Calculated properties

| crystal | case | theory | remark | initial-state Ga 1s binding-energy shift (relative to its element's mean in the defect-free film) [eV] | initial-state Ga 1s binding-energy shift (relative to the same atom without the defect) [eV] |
|---|---|---|---|---|---|
| amorphous InGaZnO4 | Ga atom (bonded to 4 O; 2.96 Å from the defect) at interstitial H (charge -1; as H on metal; nearest metals Zn at 1.6 Å, In at 1.9 Å, Zn at 2.6 Å, Ga at 3.0 Å and In at 3.3 Å) | DFT-r2SCAN | not checked against measurements; a learned potential made the glass; usually not the lowest form at this charge; without the cell's charged background, about 0.2 eV higher per unit of positive charge; with the core hole its sign may differ | 0.00 | -0.14 |